Computed values

Task: estimate the DFT (r2SCAN) result for substitutional Zn on the Rh site at the Σ3 (111)[1-10] symmetric tilt grain boundary of CsCl-type RhAl (preferred segregation site, areal solute density 1/0.61 nm⁻²).
Answer: nearest Rh neighbour distance from the Zn solute 2.54 Å, nearest Al neighbour distance from the Zn solute 2.61 Å and Voronoi volume of the Zn solute 14.9 Å^3